Computed values

Calculations on La$_6$Sb$_2$AsTe$_3$ (C2/m) with PET-MAD-S 1.6 (machine-learned potential) yield a shear modulus (Hill average) of 28.62 GPa, a Young's modulus (Hill average) of 73.26 GPa, a highest zone-centre vibration of the computed cell of 144.1 cm⁻¹, an energy of mixing from La2AsTe and La2SbTe in the P4/mmm structure of -4.948 meV/atom, a Poisson's ratio (Hill average) of 0.280 and a longitudinal speed of sound in a polycrystal of 3.850 km/s.

Calculations on ZrSi2-type hafnium digermanide (uniaxial [001] strain of -1%) with HSE06 yield a theoretical band gap of 0.00 eV. Experimentally, unstrained HfGe2 (Cmcm) has a band gap of 0 eV (a metal, no gap).

With PBEsol, we obtain for ZrV$_5$O$_3$ (zirconium vanadium oxide) (P31m) a density of states within about 0.2 eV of the Fermi level of 0.837 states/eV per atom.

With PBEsol, we obtain for LaZnSi (lanthanum zinc silicide) (P6$_3$/mmc) (remark: without LO-TO splitting) a top optical phonon of 331 cm⁻¹.

Calculations on ScHfZr$_2$ intermetallic (Cmmm) with BLYP yield a theoretical band gap of 0.00 eV.

Calculations on RuCuAl$_2$ intermetallic (R3m) with HSE06 yield a theoretical band gap of 0.00 eV.

With PBEsol, we obtain for ordered Ta$_{1.5}$Nb$_{0.5}$W$_3$Ni (Immm) a bulk modulus of 260 GPa.

Calculations on purple gold (AuAl$_2$) (+2.4% (001) biaxial strain, out-of-plane dimension fixed) with r2SCAN yield a lowest optical phonon at the zone centre (negative if imaginary) of 205.8 cm⁻¹.